Computed values

As measured, Cu3SbSe3 (Pnma) has a formation enthalpy of -164 kJ/mol (298 K, EMF). When Cu3SbSe3 [P212121, #19] is calculated with r²SCAN+rVV10, the heat of formation is -0.2 eV atom⁻¹.